Computed values

crystal & symmetry & case & functional & calculated band gap [eV] \\
\hline
cubic SrBaHfVO$_6$ & F$\bar{4}$3m, no. 216 & spins alternating (111) planes & PBEsol & 0.00 \\
triclinic In$_4$ZrTe$_4$ & P$\bar{1}$, no. 2 & +2% uniaxial strain along [001], other dimensions held & N12 & 0.00 \\
monoclinic Ti$_3$Pd$_2$Ni$_2$P$_4$ & Pm, no. 6 & - & HSEsol & 0.00 \\
monoclinic Rb$_2$SrZn$_2$S$_4$ & C2/m, no. 12 & - & HSE06 & 3.35 \\